saddle point for S migration into the Al(111) surface, 2.0 sulfur atoms nm⁻², on the path linking the energetically preferred surface and subsurface (to 2.15 Å depth) positions
functional: rev-vdW-DF2
height of S above the clean surface's top atoms: -0.61 Å
distance from S to the nearest Al: 2.40 Å
Bader charge of S: -1.88 e

CoSi₂(111) slab with one S atom substituted at the Co site 3.8 Å below its Si-terminated surface
functional: rev-vdW-DF2
height of S above the clean surface's top atoms: -3.58 Å
displacement of S from the lattice site: 0.20 Å
distance from S to the nearest Si: 2.51 Å
Bader charge of S: -1.22 e
largest displacement of a host atom: 0.54 Å

S-doped stepped Rh(211) (one dopant atom on the Rh site 0.7 Å below the surface), S moves off-site on relaxation
functional: rev-vdW-DF2
remark: metastable, as a structure with a displaced host atom lies over 1 eV lower
height of S above the clean surface's top atoms: 0.58 Å
displacement of S from the lattice site: 1.54 Å
distance from S to the nearest Rh: 2.20 Å
Bader charge of S: -0.26 e
largest displacement of a host atom: 0.43 Å

S in place of one Ti atom 1.3 Å below the Al-terminated γ-TiAl(110) surface, indices of the four-atom cell
functional: rev-vdW-DF2
height of S above the clean surface's top atoms: -1.16 Å
displacement of S from the lattice site: 0.16 Å
distance from S to the nearest Ti: 2.52 Å
distance from S to the nearest Al: 2.84 Å
Bader charge of S: -1.35 e
largest displacement of a host atom: 0.31 Å

S in place of one Si atom 4.1 Å below the Si-terminated NbSi2(10-12) surface
functional: rev-vdW-DF2
height of S above the clean surface's top atoms: -4.17 Å
displacement of S from the lattice site: 0.05 Å
distance from S to the nearest Nb: 2.49 Å
distance from S to the nearest Si: 2.68 Å
Bader charge of S: -0.98 e
largest displacement of a host atom: 0.14 Å

single S-for-Pd substitution in the uppermost atomic plane of Pd(111)
functional: rev-vdW-DF2
height of S above the clean surface's top atoms: -0.08 Å
displacement of S from the lattice site: 0.75 Å
distance from S to the nearest Pd: 2.27 Å
Bader charge of S: -0.19 e
largest displacement of a host atom: 0.26 Å